First-principles data

the reaction CH3OH* → CH2OH* + H* on Ir(111) precovered with 1.9 acac per nm², 1.61 nm² cell, acac: acetylacetonate | harmonic transition-state theory on rev-vdW-DF2 (remark: this method missed its lab check on clean surfaces' barriers; any barrier to entering the layer is left out) | log10 of the reactive sticking coefficient at 300 °C, neglecting site blocking by the layer -2.1
bixbyite In2O3 (space group Ia-3), Ga on In's site next to Ga on In's site, charge +1, spin 1/2, on the In site with 6 O at a mean 2.18 Å and the In site with 6 O at a mean 2.19 Å, about C1 symmetry, nucleus: In with 6 O at 2.13 to 2.27 Å, 4.78 Å from the atom with the most spin | PBEsol on HSE06 geometries | net spin within the atom's Voronoi cell 0.002 electrons
bare 4H-SiC(11-20), surface Si atom (bonded to 3 C, and to F of the adsorbate; level with the adsorbate-free surface's top heavy atom) beside reacted HF (split into F (on Si) and H (on C)), coverage 0.93 per nm² | HSE06 ΔSCF on r²SCAN+rVV10 geometries (remark: other products may be lower) | Si 2p3/2 core ionization energy (relative to the vacuum level of the surface with no adsorbate, calibrated using one experimental peak) 105.99 eV | ΔBE(Si 2p3/2) vs. the substrate peak 0.43 eV
product complex of the gas-phase protolysis Ru(CH3)Cp(CO)2 + HCl → Ru(CH3)Cl(CO)2 + CpH, singlet state | ωB97X-D3(BJ) | hydrogen–carbon distance for the bond that the reaction forms 1.10 Å | bond order (Mayer) of the H–C bond formed on going from reactants to products 0.94
C-type Y2O3, H in an interstitial position adjacent to H in an interstitial position (H_i–H_i), charge +1, spin 1/2, about C1 symmetry, nucleus: O with 4 Y at 2.26 to 2.33 Å and 1 H at 2.33 Å, 2.33 Å from the atom with the most spin | HSE06 (remark: this charge is never the stable one) | PAW-sphere p spin population of the atom 0.086 electrons
Cl-covered monoclinic HfO2(-111), 9.2 Cl atoms/nm², ligand transfer Cl* + HBr → Br* + HCl, which hands Br to a top Hf atom (originally bonded to 4 O and 3 Cl), 1.31 nm^2 surface supercell | r²SCAN+rVV10 (remark: not checked against measurements; includes the strain of a crowded layer) | adsorption energy of the reactant in the initial state, negative when bound -0.23 eV
aqueous conversion of [Ba(H2SiO4)(H2O)8] (distorted capped square antiprismatic, singlet, ligand bound by 1 O, protonated at O ×2) to [Ba(H3SiO4)(OH)(H2O)6] (dodecahedral, singlet, ligand bound by 1 O, protonated at O ×3), balanced by liquid water; ligand, in any protonation state: silicate | PBE0-D3(BJ)/SMD//B3LYP-D4 with no outer waters (remark: not checked against measurements) | standard ΔG at 25 °C -3.7 kJ/mol
interstitial O atom in the vicinity of the a-HfO2/a-InGa3Zn2O8 interface, 3.1 Å from interface 1 in a-HfO2, coordinated by 1 Hf and 2 O in the +2 charge state and by 4 Hf in the -2 charge state | r2SCAN (remark: one site in one model; the glass itself may hold the carrier; the defect moves or rebonds away from this site; the same calculation in HSE06 missed its lab check) | trap energy ET − EV for the +1/0 transition, with respect to the a-InGa3Zn2O8 valence band 0.87 eV
A-type La2O3, Cu substituting for La (CuLa), spin-polarized, total moment 2 μB at charge state +2 and 1 μB at charge state +1 | HISS + one-dimensional multiphonon theory with HSE06 coupling (remark: it has rearranged away from the named sites; the same atoms are lower as another defect; the host also self-traps holes; such values missed their lab check badly, and real capture can be far faster) | direct MPE hole capture cross section at 300 K (initial charge +1) 7.9e-17 cm²
HfZrO4 (space group Pc), Sr on Hf's site next to a vacancy of O, an ordered alloy, in its lowest form at each charge | r2SCAN (remark: not checked against measurements) | lowest principal value of the force dipole tensor at defect charge q = -2, Fermi level at the top of the valence band (positive when it dilates the crystal) 9.8 eV | median eigenvalue of Pij for q = -2 and EF = Ev (positive = lattice expansion) 16.0 eV | largest principal elastic dipole component, q = -2, Fermi level referenced to and set at the VBM (positive sign for lattice dilation) 20.0 eV
monolayer of MoS2, then modified (S replaced by O: 0.7 per nm²), recoil ejection of MoO from the surface, kick along the outward normal to the group MoO as a whole with ligands that it shared with its neighbours, which has 5 Mo-S and 2 O-Mo bonds to the surface and whose Mo lies 1.63 Å below the highest atom, 1.40 nm² cell at 0 K | HSE06 on r²SCAN geometries (remark: not checked against measurements) | E_removal (neutral MoO to infinite separation, unrelaxed) 15.18 eV
3C-SiC (F-43m) with Be on 3.12% of the C sites (1.5×10²¹ cm⁻³), periodic array of neutral dopants, at the undoped r2SCAN lattice, site symmetry -42m, no spin-orbit coupling | HSE06 on r²SCAN geometries (remark: not checked against measurements; another form is close in energy, and other methods may prefer it; the valence band edge is ill-defined) | computed band center of the lowest spin-minority impurity band in the band gap, measured from the valence band maximum 0.88 eV | computed lower edge of the lowest minority-spin in-gap impurity band relative to the VBM 0.88 eV | computed upper edge of the lowest minority-spin in-gap impurity band above the VBM 1.20 eV | occupancy f of the lowest minority-spin impurity band (IB) in the gap 100 % | Be weight of the lowest minority-spin impurity band in the band gap 26 % | percentage of the lowest-energy minority-spin dopant-induced gap band residing on atoms next to beryllium 29 %
reaction 3 Pt(s) + Zn(C2H5)2(g) → Pt3Zn(s) + 3/2 C(s) + 5/2 CH4(g) | r²SCAN+rVV10//rev-vdW-DF2 (remark: this method missed its lab check, putting depositions too far uphill) | reaction energy (electronic) -3.92 eV | reaction free energy ΔG(T = 200 °C, pi = 1 bar for each gas) -4.68 eV | reaction free energy ΔG(T = 300 °C, pi = 1 bar for each gas) -4.82 eV | reaction free energy ΔG(T = 400 °C, pi = 1 bar for each gas) -4.96 eV
α-Al2O3 (space group R-3c), F on O's site next to N on O's site, charge -1, spin 1/2, about C1 symmetry, nucleus: O with 4 Al at 1.82 to 2.11 Å, 2.11 Å from the atom with the most spin | HSE06 (remark: this charge is never the stable one) | PAW-sphere p spin population of the atom 0.023 electrons
clean β-Si3N4 (0001) surface after reconstruction, one impact of a neutral 15 eV Ar atom, θi = 0°, aim point 0.1 Å off the centre of the largest gap between the top atoms, impact parameters 0.24 Å to N (1.7 Å below the top) and 1.54 Å to Si (1.9 Å below the top), T = 0 K, at the instant of maximum force on the projectile | r2SCAN (remark: not checked against measurements; one trajectory, not a mean) | potential energy referenced to the undisturbed surface and a distant projectile 6.28 eV
α-cristobalite SiO2(101) surface with 4.9 single silanol groups per nm², band of the torsion of CH3 bonded to C (mixed with the skeletal bend at N bonded to two C and Si; rock of CH3 bonded to C; one mode per cell) at the reacting site after the step O-SiMe3* + SiH2(NEt2)2 → O-SiH2(NEt2)* + SiMe3(NEt2) (earlier: SiMe3(NMe2) binds at O-H and loses NMe2 as HNMe2), supercell cross-section 1.6 nm² | r²SCAN+rVV10 (remark: the product may have lower forms; less sure, as it couples to atoms that were held) | share of the assigned vibration in the band 36 %